Calculated properties

Crystal, System, Method, Remark, Result
step Al(acac)_ad → Al_ad + acac_ad on the Mo(111) slab, acac: acetylacetonate, rev-vdW-DF2, DFT didn't follow the whole path, "length of the breaking Al-O bond in the transition state 1.96 angstrom; imaginary frequency of the transition state (magnitude, rigid slab) 122 1/cm; net QTAIM charge on the adsorbate in the transition state -0.83 e; zero-point energy contribution to the forward activation barrier -0.02 eV"
"AlH–acac bond cleavage in AlH(acac)*, leaving AlH* and acac*, on Co(0001)", acac: acetylacetonate, rev-vdW-DF2, -, "length of the breaking Al-O bond in the transition state 2.73 angstrom; imaginary frequency of the transition state (magnitude, rigid slab) 80 1/cm; net QTAIM charge on the adsorbate in the transition state -0.21 e; zero-point energy contribution to the forward activation barrier -0.09 eV"
the reaction Al(C2H5)(CH3O)* → Al(C2H5)* + CH3O* on Al-terminated Al3Ta(110), -, rev-vdW-DF2, the saddle has no imaginary mode on a rigid slab, length of the breaking Al-O bond in the transition state 3.23 angstrom; zero-point energy contribution to the forward activation barrier -0.02 eV